Calculated properties

Calculations on Mg_Cu in CuInSeS (space group #9) (under the most favorable growth conditions for the defect) with r2SCAN with HSE06 band edges yield a formation energy (EF = Eg/2) of 0.22 eV.
With r2SCAN with HSE06 band edges, we obtain for La on Hg's site in Mg2HgZnS4 (space group I-42m) (in the growth that favours it most) (remark: further charges may be stable) a formation energy (EF = Eg/2) of 1.22 eV.
Calculations on Ca_Na in Na2PtSe2 (space group #36) (lattice site 4a (0 0.06 0), growth environment most favourable for its incorporation) with r2SCAN with HSE06 band edges yield a formation energy (EF = Eg/2) of 0.80 eV.
Calculations on Al_Cu in Cu2Al2Te3S (space group #5) (under the most favorable growth conditions for the defect) with r2SCAN+rVV10 with HSE06 band edges (remark: further charges may be stable) yield a formation energy (EF = Eg/2) of 2.35 eV.